DFT results

Compound	Symmetry	System	Theory	Remark	Mean phonon-defect scattering rate from the mass change alone (2 THz) [ns⁻¹]	Mean phonon-defect scattering rate from the mass change alone (3 THz) [ns⁻¹]	Mean phonon-defect scattering rate from the mass change alone (4 THz) [ns⁻¹]	Mean phonon-defect scattering rate from the mass change alone (6 THz) [ns⁻¹]	Mean phonon-defect scattering rate from the mass change alone (8 THz) [ns⁻¹]	Mean phonon-defect scattering rate from the mass change alone (12 THz) [ns⁻¹]
α-Al2O3	R-3c	Zr on Al's site, charge +1, no free-carrier scattering, 1e20 defects/cm³	PBEsol (partly with r²SCAN force constants) + T-matrix and Boltzmann transport	the same calculation in r2SCAN missed its lab check on dopants that give free carriers	0.58	4.4	30	170	76	37